{"compound": "Cd1 Cl1 O2 Sb1", "space_group": "P21/m, No. 11", "system": "(010) surface, 6.0 Å thick", "method": "r2SCAN meta-GGA", "valence band maximum below the vacuum level [eV]": 6.1}
{"compound": "As1 Ga1 In1 Sb1", "space_group": "P3m1, No. 156", "method": "SCAN+rVV10", "theoretical energy gap between occupied and unoccupied states [eV]": 0.000}
{"compound": "Ba1 In2 Ir1", "space_group": "Cmcm, No. 63", "system": "(110) surface, 8.2 Å thick", "method": "HSE06 hybrid DFT", "density of states N(E) averaged over approximately EF ± 0.2 eV [states/eV per atom]": 0.636}
{"compound": "Zr2Ta2MoC5", "space_group": "C2/m", "system": "neutral C vacancy (next to 3 Mo and 3 Zr), 30-atom cell", "method": "optB88-vdW", "density of states N(E) averaged over approximately EF ± 0.4 eV [states/eV per atom]": 0.339}
{"compound": "Al7 Cu1", "space_group": "P1, No. 1", "system": "neutral C interstitial defect, in the copper-rich limit, using a cell of 32 atoms", "method": "HSE06 hybrid DFT", "remark": "doubtful: it includes the strain energy of another functional's geometry", "formation enthalpy [eV]": 1.4}
{"compound": "Cd5 S1 Se3 Te1", "space_group": "Cm, No. 8", "method": "HSE06 hybrid DFT", "theoretical width of the largest electronic gap close to EF [eV]": 0.798, "theoretical energy gap between occupied and unoccupied states [eV]": 0.798}
{"compound": "Na2PdCl6", "space_group": "R-3", "method": "TASK", "hole conductivity effective mass (directional harmonic mean) [m_0]": 4.103}
{"compound": "Cs4 O4 Ru1", "space_group": "I4/m, No. 87", "system": "(001) surface, 11.8 Å thick", "method": "r²SCAN+D3(BJ)-ATM", "remark": "not the ground state", "valence band maximum below the vacuum level [eV]": 2.2}
{"compound": "Ga1 Ni2 Sc3", "space_group": "P4/mmm, No. 123", "system": "(110) surface, 9.0 Å thick", "method": "HSE06 hybrid DFT", "density of states N(E) averaged over approximately EF ± 0.2 eV [states/eV per atom]": 0.531}
{"compound": "In1 Ir4 Y5", "space_group": "P4/mmm, No. 123", "system": "(110) surface, 4.7 Å thick", "method": "N12", "remark": "doubtful", "density of states N(E) averaged over approximately EF ± 0.2 eV [states/eV per atom]": 0.535}
{"compound": "Ga3 Mg10 Zn3", "space_group": "P-62m, No. 189", "method": "r2SCAN meta-GGA", "a [Å]": 7.966, "c lattice constant [Å]": 5.673}
{"compound": "Mg1 Ni1 O3", "space_group": "Pnma, No. 62", "system": "(001) surface, 4.9 Å thick", "method": "HSE06 hybrid DFT", "valence band maximum below the vacuum level [eV]": 7.1}